DFT results

hafnium silicate (HfSiO<sub>4</sub>) (space group #141), La<sub>Hf</sub>-P<sub>Si</sub> complex, charge -1, spin 1/2, about C1 symmetry, nucleus: Hf with 8 O at 2.11 to 2.27 Å, 3.68 Å from the atom with the most spin; HSE06 (remark: this charge is never the stable one; the isotropic part lacks core polarization); ¹⁷⁷Hf isotropic hyperfine parameter a<sub>iso</sub> 6.70 MHz; ¹⁷⁷Hf anisotropic hyperfine parameter b (A∥ = a + 2b) 0.52 MHz
monoclinic HfO2 (space group P21/c), Al on Hf's site next to Si on Hf's site, charge 0, spin 1/2, about C1 symmetry, nucleus: Hf with 7 O at 2.05 to 2.20 Å, 2.2 Å from the atom with the most spin; PBEsol on HSE06 geometries (remark: a lower, rearranged state exists; the isotropic part lacks core polarization); ¹⁷⁷Hf isotropic hyperfine parameter a<sub>iso</sub> -14.3 MHz; ¹⁷⁷Hf anisotropic hyperfine parameter b (A∥ = a + 2b) -0.69 MHz
wurtzite AlN (space group P63mc), Hf on Al's site next to S on N's site, charge 0, spin 1, about C3v symmetry, nucleus: Hf with 4 N at 2.10 to 2.45 Å and 1 S at 2.40 Å, part of the defect and with the most spin; r2SCAN on HSE06 geometries (remark: hardly checked against measurements for such a metal; the orbital term is left out, and may be large; the isotropic part lacks core polarization); ¹⁷⁷Hf isotropic hyperfine parameter a<sub>iso</sub> -36.7 MHz; ¹⁷⁷Hf anisotropic hyperfine parameter b (A∥ = a + 2b) 3.56 MHz
ordered Hf<sub>0.5</sub>Zr<sub>0.5</sub>O<sub>2</sub> (space group #7), Cr<sub>Hf</sub>, polar orthorhombic phase, Hf and Zr in alternate (001) planes, charge 0, spin 1, about C1 symmetry, nucleus: Hf with 7 O at 2.03 to 2.40 Å, 3.48 Å from the atom with the most spin; DD-PBE0 on HSE06 geometries (remark: hardly checked against measurements for such a metal; the isotropic part lacks core polarization); ¹⁷⁷Hf isotropic hyperfine parameter a<sub>iso</sub> 1.52 MHz; ¹⁷⁷Hf anisotropic hyperfine parameter b (A∥ = a + 2b) 0.15 MHz